Computed values

bixbyite indium(III) oxide, magnesium substitutional on indium next to a nitrogen substitutional on oxygen, charge +1, C1 symmetry; RPBE at r2SCAN's lattice; N–O bond length at the defect: 1.387 Å; mean separation of the defect's magnesium atom from 2 neighbouring oxygen atoms: 2.022 Å
wurtzite zinc oxide [P63mc, #186], silver substitutional on zinc next to a nitrogen substitutional on oxygen, charge +2, C1 but nearly Cs symmetry; RPBE at r2SCAN's lattice; N–O bond length at the defect: 1.258 Å